Task: estimate the r2SCAN-D4/SMD//B3LYP-D4 result for the oxidative attack of ClO⁻ on the Si–Si bond of the SiH(SiH3)F–SiH3 cluster model of Si in water (microsolvated by 3 additional H2O, c(etchant) = 1 mol/L, oxidation in multiple steps) (remark: this method missed its lab check; the change with temperature is unreliable; only the oxidant's O transfer was searched, and its Cl transfer may be much faster).
Answer: log10 of the Eyring rate per bond in s⁻¹ (80 °C, 1 mol/L of etchant) 6.2

Task: estimate the LC-ωPBE-D3(BJ)/SMD//B3LYP-D4 result for the Si(SiH3)(SnH3)(OH)-SiH3/HF2⁻ etch reaction (SiGeSn cluster model, Si-Si bond breaking, aqueous) (associative attack at 1 molar etchant, with 3 more water molecules included explicitly) (remark: this method missed its lab check; the change with temperature is unreliable).
Answer: log10 of the Eyring rate per bond in s⁻¹ (80 °C, 1 mol/L of etchant) -2.3

Task: estimate the LC-ωPBE-D3(BJ)/SMD//B3LYP-D4 result for the aqueous cleavage of the Si-C bond of Si(OH)3-CH3 (a cluster model of a low-k organosilicate) by HF2⁻ (2 further explicit waters, etchant at 1 mol/L, associative path) (remark: this method missed its lab check; the change with temperature is unreliable).
Answer: log10 of the Eyring rate per bond in s⁻¹ (80 °C, 1 mol/L of etchant) -12.2

Task: estimate the r2SCAN-D4/SMD//B3LYP-D4 result for the aqueous cleavage of the Si-O bond of Si(OH)3-OB(OH)2 (a cluster model of borosilicate glass) by OH⁻ with N(CH3)4⁺ (3 further explicit waters, etchant at 1 mol/L, its parts already together, associative path) (remark: this method missed its lab check; the change with temperature is unreliable).
Answer: log10 of the Eyring rate per bond in s⁻¹ (80 °C, 1 mol/L of preassociated etchant) 4.7

Q: What does PBE0-D3(BJ)/SMD//B3LYP-D4 give for Ge–N bond cleavage in GeF3-NHGe(OH)3 (a cluster model of an oxidized germanium nitride surface) by HF in aqueous solution (associative attack at 1 molar etchant, with 3 more water molecules included explicitly) (remark: this method missed its lab check; the change with temperature is unreliable)?
A: The log10 of the Eyring rate per bond in s⁻¹ (80 °C, 1 mol/L of etchant) is 5.2.

Q: What does ωB97M-V/C-PCM//B3LYP-D4 give for the aqueous-phase oxidation of the germanium–silicon bond in Ge(SiH3)(OH)2-SiH3 (a model cluster for SiGe) using H2O2 as the oxidant along with NH3 (microsolvated by 3 additional waters, 1 M etchant with its components preassociated, oxidation via a stepwise route) (remark: this method missed its lab check; the change with temperature is unreliable; ωB97M-V's barriers for Ge and SiGe are far above those from measured etch rates)?
A: The log10 of the Eyring rate per bond in s⁻¹ (80 °C, 1 mol/L of preassociated etchant) is 4.4.

Q: What does DLPNO-CCSD(T)/CBS//B3LYP-D4 plus ωB97M-V/SMD solvation give for the aqueous oxidation of the Ge-H bond of GeH3-H by H2O2 with F⁻ (3 further explicit waters, etchant at 1 mol/L, its parts already together, one-step oxidation) (remark: this method missed its lab check; the change with temperature is unreliable; another saddle is lower in this method; ωB97M-V's barriers for Ge and SiGe are far above those from measured etch rates)?
A: The log10 of the Eyring rate per bond in s⁻¹ (80 °C, 1 mol/L of preassociated etchant) is -12.6.

Q: What does r2SCAN-D4/SMD//B3LYP-D4 give for the wet-etch step in which aqueous OH⁻ breaks the Zr-O bond of the ZrO2 cluster model Zr(OH)3-OZr(OH)3 (hydrolysis reaction, 2 additional explicit waters, etchant concentration 1 mol/L) (remark: this method missed its lab check; the change with temperature is unreliable; the metal has fewer neighbors than in many solids, so may react far more easily than its film; the metal may hold too few waters; ωB97M-V's barriers on metals are below measured ones; forms with a further bridge, which can be much lower, were left out)?
A: The log10 of the Eyring rate per bond in s⁻¹ (80 °C, 1 mol/L of etchant) is 6.5.

Task: estimate the LC-ωPBE-D3(BJ)/SMD//B3LYP-D4 result for the aqueous oxidation of the Si-H bond of SiH(SiH3)(OH)-H (a cluster model of silicon) by peracetic acid (3 further explicit waters, etchant at 1 mol/L, multistep oxidation) (remark: this method missed its lab check; the change with temperature is unreliable).
Answer: log10 of the Eyring rate per bond in s⁻¹ (80 °C, 1 mol/L of etchant) -5.5

Q: What does r2SCAN-D4/SMD//B3LYP-D4 give for the oxidation of the Si–Ge bond in SiGe (modeled as a Si(GeH3)2(OH)-GeH3 cluster) by H2O2 together with F⁻ in aqueous solution (microsolvated by 3 additional waters, 1 M etchant with its components preassociated, oxidation via a stepwise route) (remark: this method missed its lab check; the change with temperature is unreliable; ωB97M-V's barriers for Ge and SiGe are far above those from measured etch rates)?
A: The log10 of the Eyring rate per bond in s⁻¹ (80 °C, 1 mol/L of preassociated etchant) is 3.5.

Q: What does r2SCAN-D4/SMD//B3LYP-D4 give for the aqueous cleavage of the Si-Ge bond of SiH2(GeH3)-GeH3 (a cluster model of SiGe) by OH⁻ (1 further explicit water, etchant at 1 mol/L, associative path) (remark: this method missed its lab check; the change with temperature is unreliable; with so few waters the barrier may be far off; ωB97M-V's barriers for Ge and SiGe are far above those from measured etch rates)?
A: The log10 of the Eyring rate per bond in s⁻¹ (80 °C, 1 mol/L of etchant) is 6.1.

Task: estimate the PBE0-D3(BJ)/SMD//B3LYP-D4 result for hydrolytic Si–C scission aided by NH3(aq) in the Si(OSiH3)(OH)2-CH3 cluster representing a low-k SiCOH dielectric (associative attack at 1 molar etchant, with 3 more water molecules included explicitly) (remark: this method missed its lab check; the change with temperature is unreliable).
Answer: log10 of the Eyring rate per bond in s⁻¹ (80 °C, 1 mol/L of etchant) -10.7